Computed values

rock-salt MgO, Re replacing Mg, spin state with total moment 1 μB for defect charge +4 and 2 μB for defect charge +3 by DFT-HSE06 (remark: an unsure charge correction; such values missed their lab check) -> ΔE_rel at q = +4, initial geometry q = +3 1.09 eV, Huang–Rhys factor in charge state +4, starting from the geometry of charge state +3 14, effective phonon energy ħΩ in charge state +4, along the +4/+3 configuration coordinate 76 meV, ΔE_rel at q = +3, initial geometry q = +4 1.14 eV, Huang–Rhys factor in charge state +3, starting from the geometry of charge state +4 15, effective phonon energy ħΩ in charge state +3, along the +4/+3 configuration coordinate 73 meV
adsorbate-free β-phase Ga₂O₃(010), ordered monolayer of the phosphonic acid C4H11O3P (R-PO(OH)2 → RPO3H* + H*, R = butyl, H* on a surface anion) by r2SCAN+rVV10 on rev-vdW-DF2 geometries (remark: this kind of calculation missed its lab check; at one density or more, protons moved, so the layer isn't quite the equation's product; at one density or more, includes a rearrangement of the surface) -> most favourable monolayer density in terms of energy per molecule (of 1.46, 2.91 and 4.37) 1.46 molecules/nm²
clean silver (111) surface, reaction Ti(NMe2)4 → Ti(NMe2)3* + NMe2* (dissociative adsorption), periodic surface cell, 1.15 nm² by rev-vdW-DF2//r2SCAN+rVV10 (remark: not checked against measurements) -> ΔE_ads before reaction (negative if bound) -0.77 eV, reaction energy relative to the separated reactants -0.03 eV
an O vacancy near the interface of HfO2 on Ge(001), 0.4 Å into the amorphous HfO2 from interface 1, the upper (001) face of Ge against HfO2, at a site bonded to 2 Ge + 1 Hf by HISS (remark: one site in one model; a metastable level in HSE06; a nearby site is lower; a lower state of another sort isn't counted; includes a wider rearrangement of the stack; the carrier is trapped on other atoms nearby; a lower structure may be missing; a broken-symmetry spin state; the same calculation in HSE06 missed its lab check) -> E(+2/+1) − E_V, with E_V of Ge 0.13 eV
excess Ge atom in non-crystalline AlN, q = +2 e, Fermi level in mid-gap, arithmetic mean over the global-minimum sites of the cells by DFT-r2SCAN (remark: not checked against measurements; a learned potential made the glass) -> solution energy relative to bulk Ge 2.42 eV, solution energy (atomic Ge reference) -1.46 eV
initially bare anatase TiO2(001), after adsorbing 10.9 HBr per nm², reaction HBr(g) → HBr(surface, split or whole), 1.28 nm² cell by RPBE//r2SCAN+rVV10 (remark: not checked against measurements; a lower structure may exist; a rebuilt layer, which a real surface needn't reach; the starting surface has a lower form) -> mean energy change of the reaction on going from zero to this coverage -0.40 eV, mean ΔE_rxn from 7.0 nm⁻² up to this coverage -0.04 eV
hydroxylated monoclinic HfO2(-111), with 2.3 terminal OH and 2.3 bridging OH per nm², reaction O-AlEt2* + H2O → O-AlEt(OH)* + C2H6 (co-reactant's ligand exchange; following O-H* + AlEt3 → O-AlEt2* + C2H6; the grafted Al is bonded to one O and one OH of the surface), 1.31 nm² cell by r2SCAN+rVV10 (remark: charges from the smooth valence density) -> Bader charge on the reacting Al atom in the transition state 2.38 e, Bader charge on the reacting C atom in the transition state -0.56 e, Bader charge on the reacting O atom in the transition state -1.25 e, Bader charge on the reacting H atom in the transition state 0.43 e
wurtzite GaN [P6₃mc], Zn replacing Ga next to Fe replacing Ga, charge 0, spin 2, about C1 symmetry, nucleus: Ga with 4 N at 1.94 to 1.98 Å, 3.2 Å from the atom with the most spin by r2SCAN on HSE06 geometries -> e²qQ/h for ⁶⁹Ga 11.5 MHz, local spin population from Voronoi analysis 0.012 electrons
SiClOC(CH₃)(CHC(CH₃)(O))(ads) → SiOC(CH₃)(CHC(CH₃)(O))(ads) + Cl(ads) on CoSi₂(110) (Co/Si-terminated) by rev-vdW-DF2 -> d_TS(Si-Cl), breaking bond 2.94 Å, absolute value of the transition-state imaginary frequency, frozen slab 28 cm⁻¹, net Bader charge of the adsorbate at the transition state -1.58 e, zero-point energy correction to the forward activation energy -0.03 eV
ZnO [P63mc], interstitial Na at the threading screw (c-type) dislocation, Burgers vector [0001], line along [0001], lowest core structure found, one defect per 10.4 Å of line by HSE06 on r2SCAN geometries (remark: the same calculation in r2SCAN missed its lab check in Si; the core shifts or is rebuilt, so it depends on the defects' spacing) -> binding energy to the dislocation in charge state +1 (positive = attractive) 2.02 eV
hydroxylated hexagonal La₂O₃(0001) (10.0 OH/nm²), surface O atom (bonded to H and 3 La; donating an H bond to O; 0.1 Å below the adsorbate-free surface's top heavy atom) beside the adsorbed product of the step O-H* + O-Hf(C5H5)(NMe2)2* → (O)2Hf(C5H5)(NMe2)* + HNMe2 (earlier: HfCp(NMe2)3 binds at O-H and loses NMe2 as HNMe2), adsorption density 0.83 nm⁻² by r2SCAN+rVV10 (remark: one of several forms of this termination; the surface is metastable, as it has a lower form; the product may have lower forms) -> bond distance R(O–H) 0.97 Å, shortest O–La bond length 2.48 Å, largest bonded O–La distance 3.13 Å, donated H-bond length (H···O) 2.18 Å
amorphous ternary oxide containing gallium and zinc in a mole ratio of 1 to 5, O atom (neighbours Zn at 1.96 Å (which has 4 O), Zn at 1.96 Å (4 O), Zn at 2.01 Å (4 O), Zn at 2.02 Å (4 O)), sample 7, generated by quenching, no defect introduced by DFT-r2SCAN (remark: not checked against measurements; a learned potential made the glass) -> initial-state chemical shift of the O 1s binding energy from its mean in the defect-free film -0.46 eV